First-principles data

At the rev-vdW-DF2 level, the step from cyclo[C(CHCH2)CH(O)CHCHCH]* and O* (initial state) to cyclo[C(CHCH)CH(O)CHCHCH]* and OH* (final state) on the Rh(100) facet (remark: not checked against measurements) shows a ΔE of reaction with adsorbates at infinite separation of -0.02 eV.

At the r²SCAN+rVV10//rev-vdW-DF2 level, the elementary step SiH4(ad) → SiH3(ad) + H(ad) on acac-modified Ir(211) (ligand density 1.6 nm⁻²) (1.82 nm² cell, acac: acetylacetonate) (remark: not checked against measurements; the layer rearranges into a lower form than its reference; it may split as it lands; a bond is so stretched that an adsorbate may be little more than its pieces; the layer rearranges into a higher form than its reference, and a lower one may exist; an adsorbed state may be short-lived; the layer has a lower arrangement that the search missed; the search may have missed a lower arrangement of the layer) shows a ΔE of reaction with adsorbates at infinite separation of -3.04 eV.